Crystal; Symmetry; Case; Method; Result
C1 Hf2 Mg1; P63/mmc; on the lattice of MgTi2C; revTPSS; calculated band gap 0.00 eV
Al4 As1 In1 Sb4; Cm; -; DFT (PBEsol); enthalpy of formation -0.15 eV per atom